Simulation summary

We ran r2SCAN on an Al–Na defect pair (Al_{Si}–Naᵢ) in quartz (silica) (space group P3₂21) (charge 0, C1 symmetry, atom: the defect's Al, with 4 O as neighbours) and found that its on-site force constant (stiffest axis, with all other atoms held) is 39.1 eV/Å², its on-site force constant (middle axis, with all other atoms held) is 31.1 eV/Å² and its on-site force constant (softest axis, with all other atoms held) is 23.6 eV/Å². When a Si–vacancy defect pair (Si_{Hf}–V_{O}) in monoclinic hafnium oxide (space group P2₁/c) (charge -1, at a 3-fold site of O, C1 symmetry, atom: the defect's Si, with 2 O and 1 Hf as neighbours) is calculated with r2SCAN, the on-site force constant (stiffest axis, with all other atoms held) is 23.5 eV/Å², the on-site force constant (middle axis, with all other atoms held) is 18.2 eV/Å² and the on-site force constant (softest axis, with all other atoms held) is 7.14 eV/Å². When a N–vacancy defect pair (N_{O}–V_{In}) in IGZO (space group P2/m) (Ga and Zn ordered in rows, charge +2, C1 symmetry, atom: the defect's N, with 2 O as neighbours) is calculated with r2SCAN, the on-site force constant (stiffest axis, with all other atoms held) is 51.4 eV/Å², the on-site force constant (middle axis, with all other atoms held) is 46.4 eV/Å² and the on-site force constant (softest axis, with all other atoms held) is 4.15 eV/Å². When a C–H defect pair (C_{N}–Hᵢ) in aluminum nitride (charge 0, Cs symmetry, atom: the defect's H, with 1 C as neighbours) is calculated with r2SCAN, the on-site force constant (stiffest axis, with all other atoms held) is 32.3 eV/Å², the on-site force constant (middle axis, with all other atoms held) is 2.47 eV/Å², the on-site force constant (softest axis, with all other atoms held) is 2.23 eV/Å² and the harmonic zero-point energy with H less that with D is 80 meV. We ran r2SCAN on an O–H defect pair (O_{C}–Hᵢ) in 4H-silicon carbide (space group P6₃mc) (4H polytype, charge +1, C1 symmetry, atom: the defect's H, with 2 Si as neighbours) (remark: the structure may be metastable in r2SCAN) and found that its on-site force constant (stiffest axis, with all other atoms held) is 17.7 eV/Å², its on-site force constant (middle axis, with all other atoms held) is 3.85 eV/Å², its on-site force constant (softest axis, with all other atoms held) is 3.05 eV/Å² and its harmonic zero-point energy with H less that with D is 73 meV. When B on Si's site next to interstitial H in beta-Si3N4 (space group P63/m) (charge 0, C1 symmetry, atom: the defect's B, with 3 N as neighbours) is calculated with r2SCAN, the on-site force constant (stiffest axis, with all other atoms held) is 37.1 eV/Å², the on-site force constant (middle axis, with all other atoms held) is 32.1 eV/Å² and the on-site force constant (softest axis, with all other atoms held) is 12.3 eV/Å². We ran r2SCAN on an As–O defect pair (As_{Si}–Oᵢ) in silicon (charge +1, Cs symmetry, atom: the defect's O, with 2 Si as neighbours) and found that its on-site force constant (stiffest axis, with all other atoms held) is 62.3 eV/Å², its on-site force constant (middle axis, with all other atoms held) is 2.50 eV/Å² and its on-site force constant (softest axis, with all other atoms held) is 1.11 eV/Å². We ran r2SCAN on C on B's site next to C on N's site in h-BN (space group P63/mmc) (at the measured lattice, charge +1, C2v symmetry, atom: the defect's C nearest to C, with 1 C and 2 B as neighbours) and found that its on-site force constant (stiffest axis, with all other atoms held) is 55.4 eV/Å², its on-site force constant (middle axis, with all other atoms held) is 53.0 eV/Å² and its on-site force constant (softest axis, with all other atoms held) is 10.0 eV/Å². We ran r2SCAN on Al on C's site next to interstitial H in C (space group Fd-3m) (charge 0, Cs symmetry, atom: the defect's H, with 1 C and 1 Al as neighbours) and found that its on-site force constant (stiffest axis, with all other atoms held) is 28.7 eV/Å², its on-site force constant (middle axis, with all other atoms held) is 16.2 eV/Å², its on-site force constant (softest axis, with all other atoms held) is 3.52 eV/Å² and its harmonic zero-point energy with H less that with D is 103 meV. We ran r2SCAN on C on Al's site next to Y on Al's site in α-Al2O3 (space group R-3c) (charge +1, C1 symmetry, atom: the defect's C, with 3 O as neighbours) and found that its on-site force constant (stiffest axis, with all other atoms held) is 69.5 eV/Å², its on-site force constant (middle axis, with all other atoms held) is 67.8 eV/Å² and its on-site force constant (softest axis, with all other atoms held) is 22.6 eV/Å². When an Al–C defect pair (Al_{In}–C_{O}) in bixbyite indium oxide (space group Ia-3) (charge +2, C1 symmetry, atom: the defect's C, with 2 O and 1 Al as neighbours) is calculated with r2SCAN (remark: the structure may be metastable in r2SCAN), the on-site force constant (stiffest axis, with all other atoms held) is 60.0 eV/Å², the on-site force constant (middle axis, with all other atoms held) is 57.5 eV/Å² and the on-site force constant (softest axis, with all other atoms held) is 8.52 eV/Å². When Si on Hf's site next to interstitial H in HfSiO4 (space group I41/amd) (charge -1, C1 symmetry, atom: the defect's H, with 1 Si as neighbours) is calculated with r2SCAN, the on-site force constant (stiffest axis, with all other atoms held) is 26.7 eV/Å², the on-site force constant (middle axis, with all other atoms held) is 2.96 eV/Å², the on-site force constant (softest axis, with all other atoms held) is 2.70 eV/Å² and the harmonic zero-point energy with H less that with D is 79 meV. We ran r2SCAN on a substitutional O atom (O_{Ge}) in germanium (at the measured lattice, charge 0, C2v symmetry, atom: the defect's O, with 2 Ge as neighbours) (remark: a nearby empty level may soften the modes too much) and found that its on-site force constant (stiffest axis, with all other atoms held) is 21.1 eV/Å², its on-site force constant (middle axis, with all other atoms held) is 3.38 eV/Å² and its on-site force constant (softest axis, with all other atoms held) is 0.82 eV/Å². We ran r2SCAN on a C interstitial (Cᵢ) in beta-gallium oxide (charge 0, at a 3-fold site of O, C1 symmetry, atom: the defect's C, with 1 O and 2 Ga as neighbours) and found that its on-site force constant (stiffest axis, with all other atoms held) is 62.5 eV/Å², its on-site force constant (middle axis, with all other atoms held) is 31.4 eV/Å² and its on-site force constant (softest axis, with all other atoms held) is 7.76 eV/Å². When O on Se's site next to a vacancy of W in 2H-WSe2 (space group P63/mmc) (2H polytype, at the measured lattice, charge 0, Cs symmetry, atom: the defect's O, with 2 W as neighbours) is calculated with r2SCAN (remark: the ground state's spin is unsure), the on-site force constant (stiffest axis, with all other atoms held) is 20.1 eV/Å², the on-site force constant (middle axis, with all other atoms held) is 11.4 eV/Å² and the on-site force constant (softest axis, with all other atoms held) is 5.49 eV/Å². We ran r2SCAN on an Al–C defect pair (Al_{Zr}–C_{O}) in monoclinic zirconia (space group P2₁/c) (charge +3, at a 3-fold site of O, C1 symmetry, atom: the defect's C, with 2 O and 1 Al as neighbours) and found that its on-site force constant (stiffest axis, with all other atoms held) is 64.0 eV/Å², its on-site force constant (middle axis, with all other atoms held) is 51.5 eV/Å² and its on-site force constant (softest axis, with all other atoms held) is 12.1 eV/Å². When a B–Li defect pair (B_{Be}–Li_{Be}) in wurtzite beryllium oxide (charge 0, Cs symmetry, atom: the defect's B, with 4 O as neighbours) is calculated with r2SCAN, the on-site force constant (stiffest axis, with all other atoms held) is 32.9 eV/Å², the on-site force constant (middle axis, with all other atoms held) is 26.6 eV/Å² and the on-site force constant (softest axis, with all other atoms held) is 25.6 eV/Å².